Computed values

According to r2SCAN with HSE06 band edges, Bi on Al's site in MgAl2O4 spinel [Fd-3m] (remark: spin-orbit coupling matters here, and is left out; a charge may not be stable; the host's gap may be too narrow) has a transition level above valence band (0/-1) of 6.32 eV, a transition level below conduction band (0/-1) of 0.86 eV, a transition level above valence band (-1/-2) of 6.32 eV and a transition level below conduction band (-1/-2) of 0.86 eV.

According to DD-r2SCAN, Sb on the N site in wurtzite AlN (net spin 0 μB at charge +4 and 1 μB at charge +3, in a metastable form at charge +3) (remark: one charge is never the lowest (negative U); the spin is unsure; an unsure charge correction) has a transition level above valence band (+4/+3) of 0.84 eV and a transition level below conduction band (+4/+3) of 5.81 eV.

At the HSE level, interstitial Ti in Al4Sb3As [P-43m] (an ordered alloy) (remark: a lower state may be missing; spin-orbit coupling matters here, and is left out; less sure for a partly filled d or f shell; this method missed its lab check) shows a transition level above valence band (+2/+1) of 0.43 eV and a transition level below conduction band (+2/+1) of 0.99 eV.

According to DD-r2SCAN, a pair made of interstitial H and an O self-interstitial in monoclinic HfO2 [P21/c] (net spin 1 μB at charge 0 and 0 μB at charge -1) (remark: one charge is never the lowest (negative U)) has a transition level above valence band (0/-1) of 2.09 eV and a transition level below conduction band (0/-1) of 4.49 eV.

At the r²SCAN level, In on Ge's site next to a vacancy of Ge in diamond-cubic Ge [Fd-3m] (in its lowest form at each charge) (remark: the spin is unsure) shows a transition level above valence band (0/-1) of 0.07 eV, a pressure coefficient of the transition level's height above the valence band (0/-1) of 1 meV/GPa and a pressure coefficient of the transition level's depth below the conduction band (0/-1) of 46 meV/GPa.

At the dielectric-dependent range-separated hybrid r2SCAN level, an adatom of Cl on free-standing monolayer GeSe (puckered) (remark: one charge is never the lowest in HSE06 (negative U); such values missed their lab check) shows a transition level above valence band (+1/0) of 0.95 eV, a transition level below conduction band (+1/0) of 1.70 eV, a transition level relative to the vacuum level (+1/0) of -4.56 eV, a transition level above valence band (0/-1) of 0.99 eV, a transition level below conduction band (0/-1) of 1.66 eV and a transition level relative to the vacuum level (0/-1) of -4.52 eV.

At the r²SCAN level, a pair made of Ge on the Si site and interstitial Na in low quartz (SiO2) (net spin 1 μB at charge 0 and 0 μB at charge -1, in a metastable form at charge -1) (remark: one charge is never the lowest (negative U); this method missed its lab check) shows a transition level above valence band (0/-1) of 4.55 eV and a transition level below conduction band (0/-1) of 2.06 eV.

According to r²SCAN, a pair made of Hf on the Al site and Hf on the Al site in theta-Al2O3 (in its lowest form at each charge) (remark: the pair may not be bound; its two charges lie on unlike sites or axes; not checked against measurements) has a transition level above valence band (+2/+1) of 3.85 eV, a pressure coefficient of the transition level's height above the valence band (+2/+1) of 3 meV/GPa and a pressure coefficient of the transition level's depth below the conduction band (+2/+1) of 41 meV/GPa.

According to r²SCAN, Au on the Si site in zinc-blende SiC (net spin 3 μB at charge 0 and 2 μB at charge -1) (remark: the spin is unsure; this method missed its lab check) has a transition level above valence band (0/-1) of 1.34 eV and a transition level below conduction band (0/-1) of 0.38 eV.

At the HSE level, a pair made of a Ge vacancy and interstitial H in zinc-blende SiGe (an ordered alloy, net spin 0 μB at charge -1 and 1 μB at charge -2) (remark: the same atoms are lower as another defect; the spin is unsure) shows a transition level above valence band (-1/-2) of 0.98 eV and a transition level below conduction band (-1/-2) of 0.11 eV.

According to DD-r2SCAN, Pd on the Ga site in zinc-blende GaP [F-43m] (in its lowest form at each charge) (remark: the spin is unsure; not checked against measurements) has a transition level above valence band (0/-1) of 0.88 eV, a pressure coefficient of the transition level's height above the valence band (0/-1) of -3 meV/GPa and a pressure coefficient of the transition level's depth below the conduction band (0/-1) of -14 meV/GPa.

Experiment gives Si (Fd-3m) a defect level above the valence band of 0.17 eV (single crystal, for Ni, donor, substitutional, DLTS). At the r2SCAN with HSE06 band edges level, Ni on Si's site in diamond cubic Si [Fd-3m] (remark: less sure for a partly filled d or f shell; this method missed its lab check) shows a transition level above valence band (+1/0) of 0.33 eV and a transition level below conduction band (+1/0) of 0.81 eV.

According to rev-vdW-DF2, Si adatom on freestanding monolayer 1T-SnS2 (remark: the adatom has sunk in, nearly as a split interstitial; the same atoms are lower as another defect; such values missed their lab check) has a transition level above valence band (-1/-2) of 2.20 eV, a transition level below conduction band (-1/-2) of -0.71 eV and a transition level relative to the vacuum level (-1/-2) of -4.75 eV.

According to HSE, interstitial N in InAl3P4 [P-43m] (an ordered alloy) (remark: a lower state may be missing; the host's gap may be too narrow; this method missed its lab check) has a transition level above valence band (+1/0) of 0.75 eV, a transition level below conduction band (+1/0) of 1.65 eV, a transition level above valence band (0/-1) of 1.34 eV and a transition level below conduction band (0/-1) of 1.06 eV.

According to DD-RSH-CAM, interstitial Al in tetragonal MgZnSe2 [P-4m2] (an ordered alloy) (remark: a lower state may be missing; this method missed its lab check) has a transition level above valence band (+3/+1) of 2.27 eV and a transition level below conduction band (+3/+1) of 1.48 eV.

According to HSE, a pair made of a substitutional Sn atom and interstitial H in diamond (C) (in its lowest form at each charge) (remark: the pair may not be bound) has a transition level above valence band (+1/0) of 2.92 eV, a pressure coefficient of the transition level's height above the valence band (+1/0) of 16 meV/GPa and a pressure coefficient of the transition level's depth below the conduction band (+1/0) of -10 meV/GPa.